First-principles data

- (111) α-MgSO₄ surface, outermost layer a half layer of Mg, subsurface O, 2 O, S and MgO: DFT-r2SCAN Δz of surface Mg (positive away from the slab center) -0.86 angstrom
- Mg3Hf2ZrN6 (space group C2/m), (111) surface, ending in MgHfN2 over MgZrN2: DFT-r2SCAN Δz of surface N (positive away from the slab center) -0.04 angstrom, Δz of surface Mg (positive away from the slab center) -0.13 angstrom, Δz of surface Hf (positive away from the slab center) -0.15 angstrom
- (110) PbNi₆Y₁₂ surface (space group Im3̄, No. 204), outermost layer a half layer of Pb, subsurface YNi: DFT-r2SCAN Δz of surface Pb (positive away from the slab center) -0.28 angstrom
- (001) ZnBa₂N₂ surface (space group I4/mmm, No. 139), outermost layer Ba, subsurface N: DFT-r2SCAN Δz of surface Ba (positive away from the slab center) 0.23 angstrom
- (101̄0) BaZn₃B₂O₆F₂ surface (space group P3̄, No. 147), outermost layer a half layer of BaZn, subsurface O: DFT-r2SCAN Δz of surface Ba (positive away from the slab center) -0.26 angstrom, Δz of surface Zn (positive away from the slab center) -0.54 angstrom
- (110) C15 Zn₂Hf surface, outermost layer a half layer of Zn, subsurface HfZn: DFT-r2SCAN Δz of surface Zn (positive away from the slab center) -0.12 angstrom
- (100) MnBaF₄ surface (space group Cmc2₁, No. 36), outermost layer a half layer of MnBaF4, subsurface MnBaF4: r2SCAN+U Δz of surface Mn (positive away from the slab center) -0.12 angstrom, Δz of surface Ba (positive away from the slab center) -0.14 angstrom
- (100) GeSeS surface (space group P2₁/c, No. 14), outermost layer SeS, subsurface Ge: r2SCAN+rVV10 Δz of surface S (positive away from the slab center) 0.03 angstrom, Δz of surface Se (positive away from the slab center) 0.01 angstrom
- (110) PtBaAs₂ surface (space group Cmcm, No. 63), outermost layer Ba, subsurface As: DFT-r2SCAN Δz of surface Ba (positive away from the slab center) -0.16 angstrom
- Hg5O4Cl2 (space group Ibam), (010) surface, ending in Hg over HgO2: DFT-r2SCAN Δz of surface Hg (positive away from the slab center) -0.22 angstrom
- (112̄0) PtMgSr₃O₆ surface (space group R3̄c, No. 167), outermost layer 2 Sr, subsurface 2 O: DFT-r2SCAN Δz of surface Sr (positive away from the slab center) -0.20 angstrom
- MnFeCuGe2 (space group Pmma), (100) surface, ending in half a plane of FeGe2 over MnCu: DFT-r2SCAN Δz of surface Fe (positive away from the slab center) -0.16 angstrom, Δz of surface Ge (positive away from the slab center) 0.00 angstrom
- (100) V₂Ta₂C₃ surface (space group C2/m, No. 12), outermost layer a half layer of C, subsurface Ta: DFT-r2SCAN Δz of surface C (positive away from the slab center) -0.14 angstrom
- (101) W₃Si₄ surface (space group I4/mmm, No. 139), outermost layer Si, subsurface W, Si, W, Si and W: DFT-r2SCAN Δz of surface Si (positive away from the slab center) -0.11 angstrom
- (100) CaAs₂ surface (space group P2₁/m, No. 11), outermost layer Ca, subsurface As: DFT-r2SCAN Δz of surface Ca (positive away from the slab center) -0.38 angstrom
- (001) Fe₄ZrP₂ surface (space group P4₂/mnm, No. 136), outermost layer Fe4ZrP2, subsurface Fe4ZrP2: DFT-r2SCAN Δz of surface Zr (positive away from the slab center) -0.25 angstrom, Δz of surface Fe (positive away from the slab center) -0.06 angstrom, Δz of surface P (positive away from the slab center) 0.13 angstrom
- (001) AgScS₂O₈ surface (space group C2/m, No. 12), outermost layer a half layer of Ag, subsurface O: DFT-r2SCAN Δz of surface Ag (positive away from the slab center) -0.31 angstrom
- (001) AlGa₄CuTe₈ surface (space group P4̄2m, No. 111), outermost layer a half layer of Cu, subsurface 2 Te: r2SCAN+rVV10 Δz of surface Cu (positive away from the slab center) -1.20 angstrom
- (0001) CuNiSb₂ surface (space group P3̄m1, No. 164), outermost layer a half layer of Cu, subsurface Sb: DFT-r2SCAN Δz of surface Cu (positive away from the slab center) -0.29 angstrom
- (110) cubic Rb₂S surface, outermost layer Rb₂S, subsurface Rb₂S: r2SCAN+rVV10 Δz of surface S (positive away from the slab center) -0.17 angstrom, Δz of surface Rb (positive away from the slab center) 0.03 angstrom
- (112) ordered Mg₀.₅Cd₀.₅Te surface (space group P4̄m2, No. 115), outermost layer MgCdTe₂, subsurface MgCdTe₂: r2SCAN+rVV10 Δz of surface Te (positive away from the slab center) 0.22 angstrom, Δz of surface Mg (positive away from the slab center) -0.55 angstrom, Δz of surface Cd (positive away from the slab center) -0.59 angstrom
- Hf2N2S (space group P-3m1), (0001) surface, ending in half a plane of S over Hf: DFT-r2SCAN Δz of surface S (positive away from the slab center) -0.19 angstrom
- (100) LaAsS₃ surface (space group Pna2₁, No. 33), outermost layer S, subsurface S: DFT-r2SCAN Δz of surface S (positive away from the slab center) 0.10 angstrom
- K4HgAs2 (space group R-3m), (0001) surface, ending in K over As: r2SCAN+rVV10 Δz of surface K (positive away from the slab center) -0.07 angstrom
- (010) alpha-PtZr surface, outermost layer Zr, subsurface Pt: DFT-r2SCAN Δz of surface Zr (positive away from the slab center) -0.11 angstrom
- Sr2ZnN2 (space group I4/mmm), (101) surface, ending in Sr over N: DFT-r2SCAN Δz of surface Sr (positive away from the slab center) -0.16 angstrom
- (001) NbZrO₄ surface (space group C2/m, No. 12), outermost layer O, subsurface NbO₂: DFT-r2SCAN Δz of surface O (positive away from the slab center) 0.03 angstrom
- (101) CuRh₃Mg₄ surface (space group I4/mmm, No. 139), outermost layer a half layer of Cu, subsurface Mg: DFT-r2SCAN Δz of surface Cu (positive away from the slab center) -0.43 angstrom
- NbRh2 (space group Cmmm), (001) surface, ending in half a plane of Nb2Rh over 3 Rh: DFT-r2SCAN Δz of surface Nb (positive away from the slab center) -0.31 angstrom, Δz of surface Rh (positive away from the slab center) -0.10 angstrom
- (101̄4) Bi₂AsTe surface (space group R3̄m, No. 166), outermost layer Bi, subsurface AsTe: r2SCAN+rVV10 Δz of surface Bi (positive away from the slab center) -0.29 angstrom
- (101̄0) InNa₃Cl₆ surface (space group P3̄1c, No. 163), outermost layer a half layer of Na, subsurface 2 Cl: r2SCAN+rVV10 Δz of surface Na (positive away from the slab center) -0.28 angstrom
- (102) CuTbS₂ surface (space group P2₁/c, No. 14), outermost layer Cu, subsurface Tb: DFT-r2SCAN Δz of surface Cu (positive away from the slab center) -0.81 angstrom